Simulation summary

Co on the Pd site (Co_Pd) in As1 Pd1 Sr1 (P6_3/mmc) (substituted fraction x = 1/8) was studied in PBEsol+SOC, where its net spin moment of the cell equals 2.538 μB, its largest spin moment on one atom equals 1.531 μB and its largest orbital moment on one atom, in size equals 0.078 μB.

Within r²SCAN+rVV10, a neutral Pt vacancy (V_Pt) (next to 1 Fe, 7 Ni and 4 Pt) in Fe1 Ni5 Pt6 (Cmmm) (36 atoms per supercell, pure elements as reference) (remark: doubtful: it includes the strain energy of another functional's geometry) is found to have a formation energy of 2.2 eV.

Within r2SCAN, a neutral In vacancy (V_In) in As3 Ga3 In1 N1 (Pm) (32 atoms per supercell, pure elements as reference) is found to have a formation energy of 2.6 eV.

Within PBEsol, Mn4 P2 U1 (P4_2/mnm) is found to have a formation energy of -0.7 eV per atom.

Ta on the Ti site (Ta_Ti) (6-fold site) in Al1 C3 Ti2 W2 (P6_3mc) (6.25% Ta substitution) was studied in rMS-RPBEl, where its density of states within about 0.4 eV of the Fermi level equals 0.296 states/eV per atom.

A neutral Ti vacancy (V_Ti) (next to 4 C and 2 O) in C5 O3 Ti8 (R-3m) (32 atoms/cell) was studied in r²SCAN-L, where its density of states within about 0.4 eV of the Fermi level equals 0.330 states/eV per atom.

Within PBEsol, ScZrRuIr (F-43m) is found to have a formation energy of -0.8 eV per atom.

Bi2 Ca1 O6 (P-31m) was studied in MACE-MPA-0 (machine-learned potential), where its lowest optical phonon at the zone centre (negative if imaginary) equals 67.98 cm⁻¹.

The (0 0 1) facet of ruthenium dinitride (Pnnm) (5.3 Å slab) was studied in HSE06 (remark: doubtful), where its calculated smallest direct gap equals 0.377 eV.

Fe1 Zn4 Zr5 (P4/mmm) was studied in PBEsol, where its transverse speed of sound in a polycrystal equals 2.238 km/s and its elastic Debye temperature equals 289.9 K.

Within PBEsol, As5 Ga8 N3 (I4/mmm) is found to have a volume of 16 Å³ per atom.

Within SevenNet-l3i5 (machine-learned potential), In1 N7 Sc6 (I4/mmm) is found to have a shear modulus (Hill average) of 123.4 GPa, a Young's modulus (Hill average) of 305.1 GPa, an elastic constant C11 of 368.9 GPa, an elastic constant C12 of 99.37 GPa, an elastic constant C13 of 116.3 GPa and an elastic constant C33 of 335.5 GPa.

Within PBEsol, SrHN (Pnma) is found to have a formation energy of -0.8 eV per atom.

Within LDA, Pd1 Se4 Sn1 (P2/m) is found to have a calculated band gap of 0.0 eV.

A neutral Co-on-W antisite in WCo2Ni (I-4m2) (36-atom cell) was studied in BEEF-vdW, where its density of states within about 0.4 eV of the Fermi level equals 1.033 states/eV per atom, its spin polarisation near the Fermi level equals -39.83 %, its net spin moment of the cell equals 16.89 μB and its largest spin moment on one atom equals 1.901 μB.

Within r2SCAN, the (1 0 0) facet of Ge3 Ru1 Sr1 (I4mm) (13.3 Å slab) is found to have a density of states within about 0.2 eV of the Fermi level of 0.538 states/eV per atom.

A neutral Zn vacancy in Cs4CdZnPb2 (C2/m) (32-atom cell) was studied in r²SCAN+rVV10, where its net spin moment of the cell equals 0.000 μB and its largest spin moment on one atom equals 0.000 μB.

A neutral Se vacancy (site 2 of 4) in Mo3VSe8 (Pmm2) (24-atom cell, from the pure elements) was studied in LDA (remark: doubtful: it includes the strain energy of another functional's geometry), where its formation energy equals 3.1 eV.

Within r2SCAN, neutral H at an interstitial site (H_i) in Rh2 Ti2 Y1 (I4/mmm) (25 atoms/cell) is found to have a density of states within about 0.4 eV of the Fermi level of 0.832 states/eV per atom.

Within r2SCAN, the (11-20) facet of Mg2 Pb2 S5 Sn1 (R3m) (3.9 Å slab) is found to have a calculated band gap of 2.7 eV.

A neutral Os vacancy (V_Os) in C15 ThOs2 (supercell size: 24 atoms, chemical potential limit: Os-rich) was studied in PBEsol, where its formation energy equals 2.0 eV.

Ge3 Nb1 Ta4 Ti1 (R3) was studied in r2SCAN, where its density of states within about 0.4 eV of the Fermi level equals 0.474 states/eV per atom and its highest zone-centre vibration of the computed cell equals 279.6 cm⁻¹.

Within PBEsol, a neutral As-on-Cu antisite in BaCuAs (P63/mmc) (24-atom cell) is found to have a density of states within about 0.4 eV of the Fermi level of 0.236 states/eV per atom.

F5 H3 Lu8 O8 (R3m) was studied in HSE06, where its density equals 9.120 g/cm³, its mean distance to the nearest neighbour equals 2.249 Å, its lattice constant a equals 7.435 Å, its lattice constant c equals 18.55 Å, its mean distance from F to its 10 nearest neighbours equals 2.516 Å and its mean distance from H to its 10 nearest neighbours equals 2.496 Å.